Calculated properties

With r2SCAN+SOC, we obtain for the tetragonal Ta8Ti (110) surface (space group I4/mmm) (13.9 Å film) a work function of 4.88 eV.

Calculations on Ag2CrO2 (space group P-3m1) with r2SCAN+SOC yield a net moment of 0.55 μB/atom.

Calculations on a (001) film of RbNaMgO2 (about 9 Å thick (on the ordered crystal's own axes), with Tl for the outermost Rb) with PBEsol yield a computed smallest direct gap of 2.037 eV.

Calculations on the Co_Pd defect (12-fold site) in tetragonal ZnPd5Se (space group P4/mmm) (1 in 20) with HSE06 yield a net spin moment of the cell of 2.023 μB and a largest spin moment on one atom of 2.136 μB.

With HSE06, we obtain for the (101) surface of Hf4TiZn5 (space group P4/mmm) (9.5 Å film) a work function of 3.89 eV.

Calculations on the neutral V_La defect in monoclinic AlLaGeO5 (space group C2/c) (32-atom cell) with LDA yield a computed widest gap near the Fermi level of 3.868 eV and a computed gap between filled and empty levels of 0.000 eV.

Calculations on trigonal Ga6PAs2Sb3 (space group P3m1) with HISS yield a computed widest gap near the Fermi level of 0.296 eV and a computed gap between filled and empty levels of 0.296 eV.

With r2SCAN, we obtain for cubic Rh7Sc4Ge6 (space group Im-3m) a density of states within about 0.4 eV of the Fermi level of 0.409 states/eV per atom.

With HSE06, we obtain for Co2Al3 (space group I4/mmm) a density of states within about 0.2 eV of the Fermi level of 0.210 states/eV per atom, a spin polarisation near the Fermi level of 36.04 % and a largest spin moment on one atom of 0.988 μB.

Calculations on trigonal WTiP2 (space group P-3m1) with SevenNet-l3i5 (machine-learned potential) (remark: without LO-TO splitting) yield a top optical phonon of 398 cm-1.

With PET-OMAD-S (machine-learned potential), we obtain for the Hg_Au defect (site 1 of 2) in orthorhombic AgAu3La2 (space group Fmmm) (1 in 18) (remark: doubtful: it relaxed to a cell whose proportions differ from the given one's by over 8%) a substitution energy of 0.10 eV.

With r2SCAN, we obtain for W substituting for Nb in NbGe2 (space group P6422) (1 in 9) a substitution energy of 1.54 eV.

Calculations on the neutral V_Pt defect in rhombohedral Ga6PdPtBa2 (space group R-3m) (40-atom cell, from the pure elements) with HSE06 (remark: doubtful: it includes the strain energy of another functional's geometry) yield a defect formation energy of 2.96 eV.

With r2SCAN, we obtain for tetragonal Sr4RbCs3Sb4 (space group I4mm) an energy of formation of -1.00 eV/atom.

With PBEsol+DMFT, we obtain for the neutral V_Fe defect (site 2 of 3) in monoclinic Fe3NbLi4O12 (space group P2) (40-atom cell) (remark: not the ground state) a largest lasting moment of a d shell in the paramagnet of 2.758 μB and a largest instantaneous moment of a d shell of 3.043 μB.

With r2SCAN, we obtain for trigonal RuAgKCl6 (space group P312) a lattice constant a of 6.673 Å and a lattice constant c of 6.627 Å.